DFT results

Zr0.37La0.36Hf0.27O1.11N0.47 glass by r²SCAN+rVV10 (remark: a learned potential made the glass) -> mean Born charge (Hf) 4.66 e, mean Born charge (La) 4.24 e, mean Born charge (N) -3.25 e, mean Born charge (O) -2.71 e, mean Born charge (Zr) 4.74 e
melt-quenched amorphous Ge–As–Sb–Se (9 at.% Ge, 24 at.% As, 21 at.% Sb and 46 at.% Se) by r²SCAN+rVV10 (remark: a learned potential made the glass) -> mean Born charge (As) 0.28 e, mean Born charge (Ge) 2.34 e, mean Born charge (Sb) 2.45 e, mean Born charge (Se) -1.70 e
melt-quenched amorphous titanium tantalum yttrium zirconium oxide (Ta/(Ti+Ta+Y+Zr) = 0.26, Y/(Ti+Ta+Y+Zr) = 0.2, Zr/(Ti+Ta+Y+Zr) = 0.18) by r²SCAN+rVV10 (remark: a learned potential made the glass) -> mean Born charge (O) -2.56 e, mean Born charge (Ta) 6.29 e, mean Born charge (Ti) 4.88 e, mean Born charge (Y) 4.16 e, mean Born charge (Zr) 5.37 e
melt-quenched amorphous ZrAlO (atomic ratio Zr:Al:O = 18.2:18.2:63.6) by r²SCAN+rVV10 (remark: a learned potential made the glass) -> mean Born charge (Al) 2.97 e, mean Born charge (O) -2.24 e, mean Born charge (Zr) 4.86 e
melt-quenched amorphous titanium silicon tantalum oxide (Si/(Ti+Si+Ta) = 0.33, Ta/(Ti+Si+Ta) = 0.23) by r²SCAN+rVV10 (remark: a learned potential made the glass) -> mean Born charge (O) -2.22 e, mean Born charge (Si) 3.86 e, mean Born charge (Ta) 5.91 e, mean Born charge (Ti) 4.65 e
melt-quenched amorphous hafnium magnesium lanthanum oxide (Mg/(Hf+Mg+La) = 0.1, La/(Hf+Mg+La) = 0.08) by r²SCAN+rVV10 (remark: a learned potential made the glass) -> mean Born charge (Hf) 4.94 e, mean Born charge (La) 4.37 e, mean Born charge (Mg) 2.18 e, mean Born charge (O) -2.48 e
melt-quenched amorphous HfLaON (23 at.% Hf, 16 at.% La, 43.3 at.% O and 17.7 at.% N) by r²SCAN+rVV10 (remark: a learned potential made the glass) -> mean Born charge (Hf) 4.52 e, mean Born charge (La) 4.24 e, mean Born charge (N) -3.18 e, mean Born charge (O) -2.67 e
melt-quenched amorphous IGZO (In:Ga:Zn = 43:40:17) by r²SCAN+rVV10 (remark: a learned potential made the glass) -> mean Born charge (Ga) 2.94 e, mean Born charge (In) 3.25 e, mean Born charge (O) -2.07 e, mean Born charge (Zn) 2.16 e
melt-quenched amorphous SiAlON (26.4 at.% Si, 13 at.% Al, 37.6 at.% O and 23.1 at.% N) by r²SCAN+rVV10 (remark: a learned potential made the glass) -> mean Born charge (Al) 2.76 e, mean Born charge (N) -2.18 e, mean Born charge (O) -1.86 e, mean Born charge (Si) 3.20 e
melt-quenched amorphous hafnium silicon lanthanum oxide (Si/(Hf+Si+La) = 0.29, La/(Hf+Si+La) = 0.21) by r²SCAN+rVV10 (remark: a learned potential made the glass) -> mean Born charge (Hf) 4.76 e, mean Born charge (La) 4.15 e, mean Born charge (O) -2.24 e, mean Born charge (Si) 3.41 e
amorphous La32Lu30Al20Hf18 oxide by r²SCAN+rVV10 (remark: a learned potential made the glass) -> mean Born charge (Al) 2.79 e, mean Born charge (Hf) 4.72 e, mean Born charge (La) 4.09 e, mean Born charge (Lu) 3.60 e, mean Born charge (O) -2.38 e
melt-quenched amorphous silicon aluminum zirconium boron oxide (Al/(Si+Al+Zr+B) = 0.23, Zr/(Si+Al+Zr+B) = 0.23, B/(Si+Al+Zr+B) = 0.12) by r²SCAN+rVV10 (remark: a learned potential made the glass) -> mean Born charge (Al) 2.81 e, mean Born charge (B) 2.20 e, mean Born charge (O) -1.81 e, mean Born charge (Si) 3.29 e, mean Born charge (Zr) 4.43 e
melt-quenched amorphous silicon magnesium aluminum oxide (Mg/(Si+Mg+Al) = 0.32, Al/(Si+Mg+Al) = 0.12) by r²SCAN+rVV10 (remark: a learned potential made the glass) -> mean Born charge (Al) 2.69 e, mean Born charge (Mg) 2.04 e, mean Born charge (O) -1.68 e, mean Born charge (Si) 3.12 e
amorphous Al50Y28Sc13La9 oxide by r²SCAN+rVV10 (remark: a learned potential made the glass) -> mean Born charge (Al) 2.71 e, mean Born charge (La) 4.00 e, mean Born charge (O) -2.13 e, mean Born charge (Sc) 3.50 e, mean Born charge (Y) 3.66 e
melt-quenched amorphous hafnium lanthanum aluminum oxide (La/(Hf+La+Al) = 0.14, Al/(Hf+La+Al) = 0.1) by r²SCAN+rVV10 (remark: a learned potential made the glass) -> mean Born charge (Al) 2.98 e, mean Born charge (Hf) 4.91 e, mean Born charge (La) 4.26 e, mean Born charge (O) -2.46 e
melt-quenched amorphous tantalum lanthanum oxide (La/(Ta+La) = 0.23) by r²SCAN+rVV10 (remark: a learned potential made the glass) -> mean Born charge (La) 4.49 e, mean Born charge (O) -2.45 e, mean Born charge (Ta) 5.86 e
melt-quenched amorphous silicon boron phosphorus oxide (B/(Si+B+P) = 0.37, P/(Si+B+P) = 0.19) by r²SCAN+rVV10 (remark: a learned potential made the glass) -> mean Born charge (B) 2.30 e, mean Born charge (O) -1.53 e, mean Born charge (P) 3.37 e, mean Born charge (Si) 3.29 e
melt-quenched amorphous niobium barium tellurium oxide (Nb/(Nb+Ba+Te) = 0.32, Ba/(Nb+Ba+Te) = 0.09) by r²SCAN+rVV10 (remark: a learned potential made the glass) -> mean Born charge (Ba) 2.96 e, mean Born charge (Nb) 6.24 e, mean Born charge (O) -2.28 e, mean Born charge (Te) 4.18 e
melt-quenched amorphous tin gallium zinc oxide (Ga/(Sn+Ga+Zn) = 0.24, Zn/(Sn+Ga+Zn) = 0.24) by r²SCAN+rVV10 (remark: a learned potential made the glass) -> mean Born charge (Ga) 3.05 e, mean Born charge (O) -2.05 e, mean Born charge (Sn) 4.03 e, mean Born charge (Zn) 2.24 e
melt-quenched amorphous SiAlCaON (26.4 at.% Si, 7 at.% Al, 5.4 at.% Ca, 45.9 at.% O and 15.3 at.% N) by r²SCAN+rVV10 (remark: a learned potential made the glass) -> mean Born charge (Al) 2.77 e, mean Born charge (Ca) 2.40 e, mean Born charge (N) -2.13 e, mean Born charge (O) -1.82 e, mean Born charge (Si) 3.15 e
melt-quenched amorphous silicon aluminum oxide (Al/(Si+Al) = 0.47) by r²SCAN+rVV10 (remark: a learned potential made the glass) -> mean Born charge (Al) 2.69 e, mean Born charge (O) -1.67 e, mean Born charge (Si) 3.15 e
amorphous In80Sn20 oxide by r²SCAN+rVV10 (remark: a learned potential made the glass) -> mean Born charge (In) 3.29 e, mean Born charge (O) -2.14 e, mean Born charge (Sn) 4.00 e
amorphous Ti53Ta30Al17 oxide by r²SCAN+rVV10 (remark: a learned potential made the glass) -> mean Born charge (Al) 3.29 e, mean Born charge (O) -2.46 e, mean Born charge (Ta) 6.32 e, mean Born charge (Ti) 5.02 e
melt-quenched amorphous SiAlON (26 at.% Si, 16 at.% Al, 22 at.% O and 36 at.% N) by r²SCAN+rVV10 (remark: a learned potential made the glass) -> mean Born charge (Al) 2.79 e, mean Born charge (N) -2.32 e, mean Born charge (O) -2.00 e, mean Born charge (Si) 3.19 e